Computed values

Task: estimate the HISS result for Au<sub>5</sub>CuBi<sub>4</sub> (space group #79).
Answer: calculated E<sub>gap</sub> 0.00 eV

Task: estimate the DFT-HSE06 result for ordered Sc<sub>0.4</sub>In<sub>0.4</sub>Ga<sub>0.2</sub>N (space group #71).
Answer: calculated E<sub>gap</sub> 2.05 eV

Task: estimate the SG4 result for BaNiSn (space group #198).
Answer: calculated E<sub>gap</sub> 0.00 eV

Q: What does DFT (LDA) give for rhombohedral Bi2Te3 (space group R-3m)?
A: The calculated E<sub>gap</sub> is 0.35 eV.
Measurements on it find a band gap of 0.13 eV (tetradymite-type, 300 K).

Task: estimate the DFT-HSE06 result for the (001) face of CrB<sub>4</sub> (space group #58) (5.7 Å slab).
Answer: calculated E<sub>gap</sub> 0.00 eV

Q: What does DFT-HSE06 give for the (010) face of LuSeO<sub>3</sub>Cl (space group #62) (10.2 Å slab)?
A: The calculated E<sub>gap</sub> is 5.89 eV.

Task: estimate the DFT-r2SCAN result for Li<sub>2</sub>BaCd<sub>2</sub>Ge<sub>2</sub> (space group #12).
Answer: calculated E<sub>gap</sub> 0.00 eV

Task: estimate the DFT-HSE06 result for ordered AgInS<sub>0.5</sub>Se<sub>1.5</sub> (space group #5).
Answer: calculated E<sub>gap</sub> 1.10 eV

Q: What does DFT-PBEsol give for a slab model of the (110) surface of Ca<sub>3</sub>SnSe<sub>4</sub> (t<sub>film</sub> ≈ 12 Å, surface ∥ parent {100}_cubic, outermost Ca → Zn)?
A: The calculated E<sub>gap</sub> is 0.00 eV.

Task: estimate the DFT-HSE06 result for UAu<sub>2</sub>Al<sub>2</sub> (space group #67) (remark: not the ground state).
Answer: calculated E<sub>gap</sub> 0.00 eV

Task: estimate the PBEsol+DMFT result for Pd5BiSe2 (space group I4/mmm).
Answer: calculated E<sub>gap</sub> 0.00 eV

Q: What does HSE03 give for the (100) surface of MgLaIrSi2 (space group I-4m2) (8.2 Å film)?
A: The calculated E<sub>gap</sub> is 0.00 eV.